Relaxed structures from a DFT study of these cases:
- a 2-atom Mg cluster on hydroxylated α-Al2O3(0001), with 15.3 bridging OH per nm²
- a single Mg adatom on hydroxylated α-Al2O3(0001), with 15.3 bridging OH per nm²
- a 3-atom Mg cluster on hydroxylated α-Al2O3(0001), with 15.3 bridging OH per nm²
- a 4-atom Mg cluster on hydroxylated α-Al2O3(0001), with 15.3 bridging OH per nm²
- a 5-atom Mg cluster on hydroxylated α-Al2O3(0001), with 15.3 bridging OH per nm²
- a 6-atom Mg cluster on hydroxylated α-Al2O3(0001), with 15.3 bridging OH per nm²

They can include metastable forms and reference structures, such as a clean host or a free molecule. Learned potentials proposed many of the starting structures, and made any amorphous part.

A slab (Al49H21Mg4O84), relaxed in r2SCAN+rVV10 with the first 35 atoms held:
158
Lattice="12.5758 0 0 -6.2879 10.891 0 0 0 26" pbc="T T F"
Al 0.001 0 2
Al 8.085 1.556 2
Al 3.594 3.112 2
Al -0.897 4.668 2
Al 7.187 6.224 2
Al 2.696 7.78 2
Al -1.796 9.336 2
O 11.002 0.59 2.137
O 1.299 1.069 2.137
O 3.871 1.453 2.137
O 6.511 2.146 2.137
O 9.383 2.625 2.137
O -0.621 3.009 2.137
O 2.019 3.702 2.137
O 4.892 4.181 2.137
O 7.464 4.565 2.137
O -2.472 5.258 2.137
O 0.401 5.737 2.137
O 2.972 6.121 2.137
O 5.612 6.814 2.137
O -4.091 7.293 2.137
O -1.519 7.677 2.137
O 1.121 8.369 2.137
O 3.994 8.848 2.137
O 6.565 9.233 2.137
O -3.37 9.925 2.137
O -0.498 10.404 2.137
O 2.074 10.788 2.137
Al 5.39 1.038 3.002
Al 0.899 2.594 3.002
Al 8.984 4.149 3.002
Al 4.492 5.705 3.002
Al 0.001 7.261 3.002
Al -4.49 8.817 3.002
Al 3.594 10.373 3.002
Al 2.695 0.519 3.277
Al 10.778 2.074 3.279
Al 6.291 3.632 3.277
Al 1.798 5.189 3.278
Al -2.694 6.742 3.279
Al 5.39 8.299 3.278
Al 0.9 9.853 3.278
O 4.275 0.067 4.279
O 6.787 0.56 4.274
O 9.595 0.931 4.276
O -0.214 1.621 4.282
O 2.299 2.117 4.281
O 5.103 2.489 4.275
O 7.87 3.177 4.276
O 10.384 3.67 4.277
O 0.614 4.043 4.283
O 3.377 4.733 4.28
O 5.893 5.231 4.275
O 8.701 5.601 4.275
O -1.11 6.286 4.282
O 1.399 6.781 4.279
O 4.206 7.156 4.276
O 6.973 7.846 4.278
O -3.091 8.342 4.274
O -0.284 8.71 4.276
O 2.477 9.398 4.279
O 4.99 9.894 4.273
O -4.777 10.273 4.28
Al 3.597 3.115 5.145
Al -1.792 9.332 5.145
Al 8.085 1.555 5.153
Al -0.9 4.665 5.156
Al 7.192 6.226 5.155
Al 2.696 7.778 5.157
Al 6.279 10.885 5.152
Al 5.396 1.036 5.6
Al 0.893 2.601 5.606
Al 8.983 4.151 5.608
Al 4.498 5.716 5.608
Al -0.001 7.256 5.615
Al -4.495 8.817 5.611
Al 3.582 10.37 5.615
O 8.348 0.117 6.463
O 11.184 0.476 6.463
O 1.112 0.984 6.479
O 3.876 1.684 6.471
O 6.691 2.041 6.455
O 9.189 2.515 6.457
O -0.622 3.224 6.478
O 2.207 3.585 6.482
O 4.722 4.08 6.455
O 7.471 4.795 6.46
O -2.284 5.143 6.466
O 0.223 5.619 6.479
O 2.977 6.345 6.461
O 5.8 6.708 6.466
O 8.305 7.191 6.467
O -1.525 7.892 6.463
O 1.302 8.249 6.471
O 3.807 8.743 6.468
O 6.565 9.465 6.46
O -3.185 9.821 6.461
O -0.688 10.292 6.458
Al 2.689 0.526 7.347
Al 10.745 2.058 7.389
Al 6.318 3.642 7.39
Al 1.816 5.189 7.384
Al -2.691 6.733 7.411
Al 5.394 8.304 7.401
Al 0.897 9.841 7.409
Al 12.557 0.027 7.73
Al 8.044 1.568 7.725
Al 3.638 3.157 7.707
Al -0.917 4.674 7.722
Al 7.17 6.253 7.727
Al 2.674 7.8 7.73
Al -1.817 9.331 7.707
H 4.974 0.547 8.458
O 4.134 0.047 8.569
O 6.883 0.453 8.564
O 9.573 1.084 8.557
O -0.493 1.526 8.64
O 5.148 2.673 8.579
O 7.672 3.101 8.613
O 10.506 3.557 8.585
H 8.434 3.702 8.647
O 0.632 4.147 8.616
O 3.178 4.656 8.608
O 6.041 5.12 8.596
O 8.707 5.779 8.576
O -1.31 6.191 8.627
O 1.544 6.647 8.604
O 4.214 7.327 8.572
O 6.767 7.773 8.621
O -2.953 8.241 8.601
O -0.291 8.885 8.573
O 2.259 9.315 8.624
O 5.152 9.786 8.611
O -4.744 10.494 8.554
O 2.579 2.015 8.702
H 0.098 2.281 8.719
H 3.916 5.287 8.672
H -0.575 6.825 8.674
H 7.528 8.375 8.659
H 2.996 9.946 8.672
H 1.781 2.528 8.887
H 7.051 0.267 9.494
H 9.756 1.267 9.479
H 5.317 2.947 9.486
H -1.815 3.327 9.481
H 0.733 4.531 9.492
H 6.386 4.863 9.455
H 8.864 6.025 9.489
H 1.91 6.411 9.461
H 4.382 7.562 9.486
H -2.661 8.058 9.499
H -0.168 9.112 9.501
H 5.5 9.534 9.471
H -4.646 10.536 9.522
Mg 3.545 1.03 10.292
Mg -1.086 10.378 12.495
Mg -4.032 10.377 12.638
Mg 3.748 1.937 13.267

A slab (Al49H21Mg4O84), relaxed in r2SCAN+rVV10 with the first 35 atoms held:
158
Lattice="12.5758 0 0 -6.2879 10.891 0 0 0 26" pbc="T T F"
Al 0.001 0 2
Al 8.085 1.556 2
Al 3.594 3.112 2
Al -0.897 4.668 2
Al 7.187 6.224 2
Al 2.696 7.78 2
Al -1.796 9.336 2
O 11.002 0.59 2.137
O 1.299 1.069 2.137
O 3.871 1.453 2.137
O 6.511 2.146 2.137
O 9.383 2.625 2.137
O -0.621 3.009 2.137
O 2.019 3.702 2.137
O 4.892 4.181 2.137
O 7.464 4.565 2.137
O -2.472 5.258 2.137
O 0.401 5.737 2.137
O 2.972 6.121 2.137
O 5.612 6.814 2.137
O -4.091 7.293 2.137
O -1.519 7.677 2.137
O 1.121 8.369 2.137
O 3.994 8.848 2.137
O 6.565 9.233 2.137
O -3.37 9.925 2.137
O -0.498 10.404 2.137
O 2.074 10.788 2.137
Al 5.39 1.038 3.002
Al 0.899 2.594 3.002
Al 8.984 4.149 3.002
Al 4.492 5.705 3.002
Al 0.001 7.261 3.002
Al -4.49 8.817 3.002
Al 3.594 10.373 3.002
Al 2.698 0.52 3.277
Al 10.779 2.078 3.276
Al 6.288 3.632 3.278
Al 1.797 5.187 3.279
Al -2.693 6.743 3.279
Al 5.39 8.296 3.278
Al 0.897 9.853 3.279
O 4.278 0.064 4.278
O 6.793 0.557 4.276
O 9.598 0.932 4.283
O -0.221 1.62 4.278
O 2.297 2.116 4.275
O 5.105 2.487 4.276
O 7.87 3.177 4.278
O 10.382 3.671 4.277
O 0.613 4.044 4.275
O 3.379 4.733 4.279
O 5.891 5.228 4.274
O 8.697 5.601 4.276
O -1.112 6.288 4.277
O 1.4 6.783 4.277
O 4.206 7.159 4.279
O 6.969 7.845 4.281
O -3.092 8.339 4.276
O -0.283 8.711 4.277
O 2.481 9.402 4.284
O 4.992 9.9 4.28
O -4.777 10.266 4.274
Al 0.005 0.003 5.129
Al 8.081 1.557 5.145
Al 3.596 3.11 5.158
Al -0.896 4.67 5.155
Al 7.187 6.219 5.154
Al 2.692 7.776 5.156
Al -1.793 9.333 5.157
Al 5.385 1.035 5.611
Al 0.906 2.601 5.608
Al 8.981 4.157 5.611
Al 4.484 5.698 5.609
Al -0.003 7.26 5.615
Al -4.485 8.813 5.608
Al 3.587 10.376 5.611
O 1.115 0.958 6.448
O 8.371 0.12 6.485
O 11.168 0.476 6.507
O 3.87 1.677 6.462
O 6.697 2.032 6.457
O 9.198 2.515 6.466
O -0.617 3.231 6.455
O 2.208 3.592 6.463
O 4.709 4.073 6.464
O 7.461 4.788 6.463
O -2.284 5.149 6.459
O 0.219 5.629 6.468
O 2.976 6.348 6.469
O 5.792 6.697 6.462
O 8.294 7.186 6.466
O -1.522 7.9 6.462
O 1.307 8.257 6.467
O 3.811 8.755 6.476
O 6.549 9.453 6.459
O -3.187 9.814 6.462
O -0.681 10.297 6.463
Al 2.717 0.521 7.409
Al 10.782 2.113 7.362
Al 6.287 3.63 7.395
Al 1.804 5.18 7.409
Al -2.693 6.74 7.399
Al 5.383 8.277 7.356
Al 0.889 9.845 7.405
Al 0.034 0.005 7.667
Al 8.051 1.562 7.703
Al 3.574 3.128 7.733
Al -0.907 4.703 7.731
Al 7.165 6.244 7.729
Al 2.669 7.79 7.732
Al -1.821 9.352 7.729
O 6.939 0.444 8.607
O -0.426 1.516 8.602
O 2.427 2.006 8.583
O 5.12 2.655 8.561
O 7.671 3.095 8.607
O -2.039 3.566 8.575
H 8.403 3.736 8.623
O 0.625 4.202 8.563
O 3.178 4.651 8.625
O 6.033 5.119 8.602
O 8.702 5.77 8.566
O -1.328 6.216 8.623
O 1.546 6.661 8.605
O 4.227 7.378 8.574
O 6.759 7.796 8.599
O -2.965 8.228 8.591
H 7.539 8.38 8.621
O -0.285 8.874 8.57
O 2.245 9.3 8.634
O -4.75 10.443 8.554
O -2.21 10.877 8.619
H 4.829 0.6 8.663
O 9.588 1.182 8.719
H 0.305 2.15 8.734
H 3.937 5.255 8.667
H -0.586 6.841 8.671
H 2.987 9.909 8.72
O 5.202 9.858 8.742
H 9.413 1.818 9.443
H 5.735 9.357 9.384
H 7.285 0.208 9.472
H 2.663 1.773 9.486
H 5.285 2.847 9.484
H -1.805 3.38 9.503
H 0.773 4.359 9.498
H 6.369 4.86 9.464
H 8.898 5.94 9.488
H 1.868 6.402 9.472
H 4.371 7.614 9.492
H -2.657 7.988 9.468
H -0.114 9.101 9.485
H -4.651 10.658 9.49
Mg 11.111 0.547 10.138
Mg 0.587 0.867 12.51
Mg 10.802 2.621 12.496
Mg 4.203 10.676 13.14

A slab (Al49H21Mg4O84), relaxed in r2SCAN+rVV10 with the first 35 atoms held:
158
Lattice="12.5758 0 0 -6.2879 10.891 0 0 0 26" pbc="T T F"
Al 0.001 0 2
Al 8.085 1.556 2
Al 3.594 3.112 2
Al -0.897 4.668 2
Al 7.187 6.224 2
Al 2.696 7.78 2
Al -1.796 9.336 2
O 11.002 0.59 2.137
O 1.299 1.069 2.137
O 3.871 1.453 2.137
O 6.511 2.146 2.137
O 9.383 2.625 2.137
O -0.621 3.009 2.137
O 2.019 3.702 2.137
O 4.892 4.181 2.137
O 7.464 4.565 2.137
O -2.472 5.258 2.137
O 0.401 5.737 2.137
O 2.972 6.121 2.137
O 5.612 6.814 2.137
O -4.091 7.293 2.137
O -1.519 7.677 2.137
O 1.121 8.369 2.137
O 3.994 8.848 2.137
O 6.565 9.233 2.137
O -3.37 9.925 2.137
O -0.498 10.404 2.137
O 2.074 10.788 2.137
Al 5.39 1.038 3.002
Al 0.899 2.594 3.002
Al 8.984 4.149 3.002
Al 4.492 5.705 3.002
Al 0.001 7.261 3.002
Al -4.49 8.817 3.002
Al 3.594 10.373 3.002
Al 2.695 0.52 3.282
Al 10.78 2.073 3.281
Al 6.288 3.631 3.281
Al 1.798 5.188 3.282
Al -2.694 6.743 3.278
Al 5.389 8.299 3.281
Al 0.899 9.853 3.282
O 4.273 0.071 4.283
O 6.788 0.557 4.283
O 9.596 0.929 4.28
O -0.214 1.622 4.282
O 2.3 2.118 4.282
O 5.107 2.49 4.282
O 7.871 3.17 4.282
O 10.383 3.663 4.278
O 0.616 4.045 4.28
O 3.378 4.737 4.283
O 5.89 5.227 4.273
O 8.7 5.595 4.274
O -1.113 6.288 4.279
O 1.399 6.783 4.281
O 4.209 7.16 4.28
O 6.97 7.845 4.272
O -3.092 8.341 4.276
O -0.285 8.713 4.277
O 2.48 9.401 4.282
O 4.992 9.894 4.278
O -4.776 10.27 4.279
Al 7.185 6.22 5.135
Al 12.572 0.002 5.155
Al 8.086 1.547 5.153
Al 3.597 3.119 5.154
Al -0.895 4.663 5.151
Al 2.698 7.781 5.159
Al -1.796 9.341 5.153
Al 5.388 1.043 5.618
Al 0.906 2.597 5.615
Al 8.98 4.127 5.608
Al 4.493 5.714 5.617
Al 0.006 7.262 5.607
Al -4.5 8.824 5.601
Al 3.593 10.371 5.614
O -2.276 5.132 6.446
O 8.294 7.181 6.434
O 8.355 0.108 6.478
O 11.188 0.471 6.472
O 1.122 0.963 6.468
O 3.873 1.693 6.478
O 6.698 2.034 6.479
O 9.204 2.496 6.471
O -0.615 3.222 6.467
O 2.205 3.605 6.473
O 4.717 4.08 6.466
O 7.457 4.771 6.455
O 0.207 5.637 6.474
O 2.98 6.363 6.467
O 5.802 6.707 6.466
O -1.524 7.899 6.453
O 1.302 8.264 6.462
O 3.807 8.753 6.481
O 6.565 9.447 6.46
O -3.191 9.815 6.466
O -0.7 10.296 6.465
Al -2.691 6.733 7.279
Al 2.709 0.54 7.391
Al 10.803 2.062 7.399
Al 6.285 3.621 7.417
Al 1.808 5.226 7.41
Al 5.393 8.298 7.417
Al 0.857 9.835 7.392
Al 8.077 1.548 7.717
Al 3.579 3.165 7.72
Al -0.872 4.662 7.731
Al 7.178 6.21 7.693
Al 2.681 7.822 7.737
Al -1.852 9.348 7.744
Al -6.262 10.86 7.726
H 8.894 4.802 8.548
O 8.758 5.77 8.538
O 4.061 0.005 8.617
O 6.913 0.444 8.592
O 9.614 1.049 8.624
O -0.431 1.483 8.623
O 2.403 2.066 8.624
O 5.09 2.678 8.607
O 7.713 3.094 8.57
O -2.034 3.559 8.568
O 0.65 4.358 8.626
O 3.186 4.685 8.61
O 6.067 5.109 8.607
O -1.34 6.223 8.615
O 1.526 6.718 8.575
H -0.566 6.82 8.649
O 4.211 7.362 8.608
O 6.849 7.761 8.55
O -2.968 8.163 8.62
H -3.888 8.497 8.617
O -0.324 8.867 8.563
O 2.207 9.322 8.646
O -4.706 10.451 8.551
H 4.837 0.588 8.662
H 0.379 2.001 8.678
H 3.923 5.313 8.677
O 5.255 9.738 8.664
H 2.785 10.092 8.702
H 4.453 10.232 8.849
H 1.053 3.59 9.032
H 7.166 0.194 9.483
H 9.736 1.42 9.505
H 2.771 1.77 9.462
H 5.173 3.013 9.503
H 7.658 3.167 9.532
H -1.926 3.449 9.522
H 6.333 5.015 9.534
H 1.73 6.388 9.454
H 4.319 7.714 9.496
H 6.672 7.748 9.5
H -0.159 9.021 9.494
H -4.606 10.579 9.495
Mg -2.809 6.604 10.148
Mg 8.919 4.048 12.143
Mg 7.319 6.485 12.307
Mg -2.545 6.424 13.337

A slab (Al49H21Mg4O84), relaxed in PBEsol with the first 35 atoms held:
158
Lattice="12.5758 0 0 -6.2879 10.891 0 0 0 26" pbc="T T F"
Al 0.001 0 2
Al 8.085 1.556 2
Al 3.594 3.112 2
Al -0.897 4.668 2
Al 7.187 6.224 2
Al 2.696 7.78 2
Al -1.796 9.336 2
O 11.002 0.59 2.137
O 1.299 1.069 2.137
O 3.871 1.453 2.137
O 6.511 2.146 2.137
O 9.383 2.625 2.137
O -0.621 3.009 2.137
O 2.019 3.702 2.137
O 4.892 4.181 2.137
O 7.464 4.565 2.137
O -2.472 5.258 2.137
O 0.401 5.737 2.137
O 2.972 6.121 2.137
O 5.612 6.814 2.137
O -4.091 7.293 2.137
O -1.519 7.677 2.137
O 1.121 8.369 2.137
O 3.994 8.848 2.137
O 6.565 9.233 2.137
O -3.37 9.925 2.137
O -0.498 10.404 2.137
O 2.074 10.788 2.137
Al 5.39 1.038 3.002
Al 0.899 2.594 3.002
Al 8.984 4.149 3.002
Al 4.492 5.705 3.002
Al 0.001 7.261 3.002
Al -4.49 8.817 3.002
Al 3.594 10.373 3.002
Al 2.695 0.52 3.293
Al 10.781 2.073 3.293
Al 6.289 3.63 3.293
Al 1.798 5.188 3.294
Al -2.693 6.743 3.29
Al 5.39 8.299 3.292
Al 0.899 9.853 3.294
O 4.271 0.074 4.293
O 6.785 0.555 4.293
O 9.599 0.928 4.29
O -0.215 1.623 4.291
O 2.299 2.116 4.291
O 5.11 2.49 4.292
O 7.87 3.171 4.292
O 10.382 3.661 4.288
O 0.618 4.045 4.289
O 3.377 4.741 4.291
O 5.889 5.225 4.282
O 8.704 5.594 4.284
O -1.115 6.291 4.288
O 1.398 6.782 4.289
O 4.212 7.16 4.289
O 6.969 7.846 4.282
O -3.093 8.339 4.286
O -0.284 8.714 4.288
O 2.478 9.403 4.291
O 4.99 9.892 4.288
O -4.775 10.269 4.288
Al 7.187 6.218 5.147
Al 12.572 0.001 5.167
Al 8.086 1.546 5.165
Al 3.597 3.122 5.164
Al -0.895 4.664 5.164
Al 2.698 7.781 5.172
Al -1.797 9.341 5.168
Al 5.386 1.044 5.63
Al 0.906 2.596 5.626
Al 8.983 4.125 5.622
Al 4.494 5.716 5.629
Al 0.004 7.263 5.619
Al -4.499 8.82 5.614
Al 3.591 10.37 5.626
O 8.352 0.106 6.497
O 11.188 0.468 6.491
O 1.121 0.961 6.486
O 3.869 1.697 6.497
O 6.698 2.035 6.499
O 9.207 2.49 6.493
O -0.612 3.22 6.488
O 2.206 3.609 6.488
O 4.72 4.08 6.48
O 7.456 4.768 6.47
O -2.271 5.128 6.465
O 0.209 5.637 6.487
O 2.98 6.366 6.483
O 5.804 6.708 6.485
O 8.297 7.176 6.453
O -1.525 7.903 6.475
O 1.301 8.265 6.481
O 3.806 8.753 6.5
O 6.565 9.443 6.479
O -3.193 9.817 6.484
O -0.705 10.297 6.485
Al -2.683 6.729 7.312
Al 2.707 0.543 7.409
Al 10.809 2.059 7.421
Al 6.286 3.62 7.443
Al 1.808 5.233 7.428
Al 5.393 8.295 7.441
Al 0.849 9.833 7.414
Al 8.075 1.544 7.74
Al 3.581 3.176 7.741
Al 7.184 6.205 7.716
Al -0.86 4.659 7.761
Al 2.678 7.827 7.765
Al -1.864 9.351 7.776
Al -6.263 10.851 7.752
O 4.058 0.024 8.65
O 6.896 0.445 8.623
O 5.086 2.671 8.642
O 7.724 3.099 8.598
O -2.042 3.557 8.598
O 3.197 4.704 8.633
H 8.909 4.768 8.566
O 6.061 5.108 8.639
O 8.765 5.752 8.565
O 1.512 6.719 8.607
O 4.213 7.352 8.641
O 6.864 7.766 8.585
H -3.927 8.47 8.637
O -0.33 8.854 8.592
O -4.7 10.445 8.577
H 4.851 0.612 8.68
O 9.615 1.013 8.651
O -0.436 1.474 8.661
H 0.397 1.98 8.727
O 2.372 2.089 8.652
O 0.669 4.343 8.661
H 3.948 5.341 8.684
O -1.326 6.224 8.65
H -0.543 6.836 8.675
O -2.981 8.158 8.653
O 2.201 9.331 8.681
O 5.242 9.733 8.695
H 2.777 10.123 8.721
H 4.431 10.258 8.827
H 1.112 3.514 8.922
H 7.193 0.167 9.504
H 9.741 1.407 9.536
H 2.763 1.78 9.489
H 5.169 3.05 9.532
H 1.757 6.344 9.469
H 4.326 7.748 9.521
H 6.671 7.703 9.543
H -0.16 9.038 9.527
H -4.593 10.588 9.528
H 7.673 3.178 9.574
H -1.918 3.442 9.562
H 6.36 5.015 9.571
Mg -2.824 6.59 10.185
Mg 8.878 3.97 12.119
Mg 7.132 6.322 12.215
Mg -2.78 6.406 13.355

A slab (Al49H21Mg4O84), relaxed in rev-vdW-DF2 with the first 35 atoms held:
158
Lattice="12.5758 0 0 -6.2879 10.891 0 0 0 26" pbc="T T F"
Al 0.001 0 2
Al 8.085 1.556 2
Al 3.594 3.112 2
Al -0.897 4.668 2
Al 7.187 6.224 2
Al 2.696 7.78 2
Al -1.796 9.336 2
O 11.002 0.59 2.137
O 1.299 1.069 2.137
O 3.871 1.453 2.137
O 6.511 2.146 2.137
O 9.383 2.625 2.137
O -0.621 3.009 2.137
O 2.019 3.702 2.137
O 4.892 4.181 2.137
O 7.464 4.565 2.137
O -2.472 5.258 2.137
O 0.401 5.737 2.137
O 2.972 6.121 2.137
O 5.612 6.814 2.137
O -4.091 7.293 2.137
O -1.519 7.677 2.137
O 1.121 8.369 2.137
O 3.994 8.848 2.137
O 6.565 9.233 2.137
O -3.37 9.925 2.137
O -0.498 10.404 2.137
O 2.074 10.788 2.137
Al 5.39 1.038 3.002
Al 0.899 2.594 3.002
Al 8.984 4.149 3.002
Al 4.492 5.705 3.002
Al 0.001 7.261 3.002
Al -4.49 8.817 3.002
Al 3.594 10.373 3.002
Al 2.695 0.52 3.301
Al 10.781 2.073 3.301
Al 6.289 3.63 3.3
Al 1.798 5.188 3.302
Al -2.693 6.743 3.298
Al 5.389 8.299 3.3
Al 0.899 9.853 3.302
O 4.271 0.072 4.303
O 6.788 0.555 4.302
O 9.598 0.93 4.3
O -0.216 1.622 4.301
O 2.301 2.116 4.301
O 5.109 2.491 4.301
O 7.869 3.171 4.302
O 10.383 3.661 4.298
O 0.618 4.046 4.299
O 3.376 4.739 4.301
O 5.891 5.224 4.292
O 8.703 5.596 4.294
O -1.116 6.289 4.299
O 1.4 6.781 4.299
O 4.211 7.161 4.299
O 6.968 7.845 4.291
O -3.091 8.339 4.296
O -0.284 8.715 4.297
O 2.478 9.402 4.302
O 4.992 9.892 4.298
O -4.776 10.271 4.298
Al 12.572 0.001 5.183
Al 8.086 1.547 5.179
Al 3.598 3.12 5.18
Al -0.894 4.663 5.18
Al 7.186 6.219 5.162
Al 2.697 7.781 5.186
Al -1.796 9.341 5.182
Al 5.386 1.043 5.646
Al 0.906 2.596 5.643
Al 8.982 4.127 5.638
Al 4.493 5.715 5.645
Al 0.005 7.263 5.636
Al -4.499 8.822 5.63
Al 3.592 10.37 5.643
O 8.353 0.106 6.518
O 11.187 0.471 6.513
O 1.123 0.963 6.508
O 3.87 1.693 6.517
O 6.697 2.036 6.517
O 9.208 2.495 6.514
O -0.612 3.22 6.508
O 2.204 3.607 6.513
O 4.72 4.08 6.502
O 7.456 4.768 6.492
O -2.275 5.13 6.488
O 0.211 5.636 6.51
O 2.979 6.362 6.504
O 5.802 6.708 6.503
O 8.298 7.177 6.474
O -1.524 7.9 6.494
O 1.301 8.266 6.501
O 3.808 8.753 6.522
O 6.565 9.443 6.5
O -3.192 9.818 6.504
O -0.7 10.297 6.504
Al -2.687 6.732 7.338
Al 2.709 0.54 7.436
Al 10.808 2.061 7.446
Al 0.854 9.835 7.44
Al 6.285 3.62 7.464
Al 1.809 5.23 7.456
Al 5.393 8.294 7.465
Al 7.182 6.207 7.743
Al 8.076 1.548 7.766
Al 3.58 3.17 7.77
Al -0.867 4.663 7.787
Al 2.68 7.825 7.791
Al -1.857 9.351 7.799
Al -6.262 10.853 7.779
O 7.725 3.104 8.628
O -2.037 3.558 8.636
H 8.898 4.779 8.617
O 8.759 5.76 8.607
O 1.514 6.721 8.636
O 6.859 7.764 8.612
O -0.325 8.857 8.623
O -4.701 10.441 8.609
O 4.065 0.018 8.679
O 6.899 0.45 8.652
H 4.852 0.607 8.721
O 9.614 1.026 8.682
O -0.43 1.478 8.69
O 2.384 2.079 8.687
O 5.089 2.67 8.672
O 0.659 4.352 8.694
O 3.197 4.697 8.667
O 6.055 5.111 8.663
H 3.944 5.332 8.73
O -1.33 6.227 8.678
H -0.548 6.834 8.712
O 4.212 7.349 8.669
O -2.979 8.167 8.679
H -3.913 8.496 8.673
O 2.207 9.328 8.71
O 5.251 9.732 8.729
H 0.398 1.988 8.757
H 2.787 10.111 8.767
H 4.442 10.239 8.907
H 1.082 3.545 9.028
H 7.166 0.194 9.549
H 2.765 1.776 9.53
H 1.735 6.377 9.516
H 9.732 1.409 9.571
H 5.166 3.025 9.572
H 7.637 3.146 9.602
H -1.878 3.425 9.591
H 6.324 5.019 9.601
H 4.32 7.715 9.562
H 6.662 7.728 9.569
H -0.162 9.029 9.561
H -4.602 10.581 9.562
Mg -2.815 6.615 10.24
Mg 8.837 3.937 12.172
Mg 7.083 6.374 12.283
Mg -2.787 6.403 13.436

A slab (Al49H21Mg5O84), relaxed in r2SCAN+rVV10 with the first 35 atoms held:
159
Lattice="12.5758 0 0 -6.2879 10.891 0 0 0 26" pbc="T T F"
Al 0.001 0 2
Al 8.085 1.556 2
Al 3.594 3.112 2
Al -0.897 4.668 2
Al 7.187 6.224 2
Al 2.696 7.78 2
Al -1.796 9.336 2
O 11.002 0.59 2.137
O 1.299 1.069 2.137
O 3.871 1.453 2.137
O 6.511 2.146 2.137
O 9.383 2.625 2.137
O -0.621 3.009 2.137
O 2.019 3.702 2.137
O 4.892 4.181 2.137
O 7.464 4.565 2.137
O -2.472 5.258 2.137
O 0.401 5.737 2.137
O 2.972 6.121 2.137
O 5.612 6.814 2.137
O -4.091 7.293 2.137
O -1.519 7.677 2.137
O 1.121 8.369 2.137
O 3.994 8.848 2.137
O 6.565 9.233 2.137
O -3.37 9.925 2.137
O -0.498 10.404 2.137
O 2.074 10.788 2.137
Al 5.39 1.038 3.002
Al 0.899 2.594 3.002
Al 8.984 4.149 3.002
Al 4.492 5.705 3.002
Al 0.001 7.261 3.002
Al -4.49 8.817 3.002
Al 3.594 10.373 3.002
Al 2.694 0.518 3.279
Al 10.778 2.074 3.279
Al 6.29 3.63 3.279
Al 1.797 5.187 3.276
Al -2.696 6.742 3.279
Al 5.392 8.299 3.279
Al 0.899 9.856 3.28
O 4.278 0.067 4.285
O 6.788 0.555 4.283
O 9.599 0.931 4.28
O -0.216 1.623 4.282
O 2.295 2.113 4.275
O 5.109 2.487 4.277
O 7.867 3.177 4.281
O 10.378 3.666 4.276
O 0.613 4.048 4.281
O 3.378 4.735 4.278
O 5.89 5.227 4.276
O 8.701 5.599 4.277
O -1.115 6.293 4.281
O 1.398 6.784 4.282
O 4.21 7.157 4.276
O 6.971 7.849 4.278
O -3.092 8.337 4.28
O -0.283 8.712 4.286
O 2.477 9.403 4.284
O 4.992 9.895 4.282
O -4.772 10.268 4.278
Al 3.597 3.106 5.137
Al -0.91 4.664 5.147
Al 2.701 7.784 5.146
Al 0.005 -0.001 5.155
Al 8.087 1.555 5.154
Al 7.191 6.225 5.151
Al -1.802 9.336 5.154
Al 5.39 1.032 5.618
Al 0.887 2.584 5.608
Al 8.974 4.147 5.617
Al 4.508 5.706 5.6
Al -0.011 7.275 5.603
Al -4.492 8.82 5.614
Al 3.601 10.38 5.618
O 2.206 3.593 6.444
O 2.977 6.348 6.448
O 8.364 0.119 6.465
O 11.189 0.489 6.474
O 1.112 0.963 6.465
O 3.865 1.675 6.459
O 6.692 2.029 6.469
O 9.194 2.515 6.464
O -0.624 3.238 6.465
O 4.706 4.072 6.458
O 7.452 4.787 6.458
O -2.284 5.148 6.453
O 0.207 5.648 6.466
O 5.801 6.71 6.451
O 8.295 7.183 6.455
O -1.526 7.893 6.474
O 1.308 8.249 6.481
O 3.817 8.739 6.461
O 6.567 9.463 6.462
O -3.182 9.819 6.465
O -0.674 10.284 6.477
Al 1.798 5.196 7.274
Al 2.695 0.524 7.416
Al 10.765 2.08 7.413
Al 6.295 3.628 7.408
Al -2.725 6.723 7.387
Al 5.411 8.306 7.401
Al 0.92 9.85 7.385
Al -0.011 0.022 7.728
Al 8.053 1.572 7.729
Al 3.599 3.124 7.699
Al -0.911 4.688 7.726
Al 7.148 6.24 7.725
Al 2.731 7.796 7.725
Al -1.818 9.347 7.721
O 4.25 7.316 8.545
O 6.93 0.415 8.606
O 9.58 1.124 8.609
O -0.389 1.574 8.574
O 2.437 2.051 8.572
O 5.111 2.664 8.572
O 7.651 3.093 8.621
H 0.801 3.299 8.604
O -2.04 3.572 8.59
O 0.677 4.271 8.594
O 3.177 4.694 8.575
O 6.001 5.121 8.58
H 3.957 5.286 8.597
O 8.679 5.756 8.555
O -1.378 6.182 8.635
O 6.775 7.77 8.613
O -2.961 8.222 8.583
H 7.535 8.375 8.645
O -0.272 8.805 8.614
O 2.27 9.301 8.617
O 5.145 9.785 8.607
O -4.763 10.46 8.586
O -2.214 10.863 8.627
H 4.81 0.605 8.68
H 8.396 3.716 8.66
O 1.618 6.641 8.666
H 3.017 9.92 8.696
H -0.819 6.956 8.751
H 0.831 7.199 8.754
H 7.307 0.181 9.459
H 9.673 1.44 9.513
H -0.584 1.586 9.524
H 2.636 1.897 9.503
H 5.241 2.879 9.498
H -1.82 3.424 9.526
H 6.245 4.919 9.488
H 8.869 5.922 9.478
H 4.397 7.402 9.492
H -2.735 8.006 9.489
H -0.153 9.179 9.491
H 5.464 9.488 9.463
H -4.595 10.703 9.498
Mg 1.847 5.099 10.138
Mg -0.283 3.152 11.952
Mg 4.129 5.817 12.382
Mg 2.758 3.142 12.493
Mg 1.268 5.447 13.259
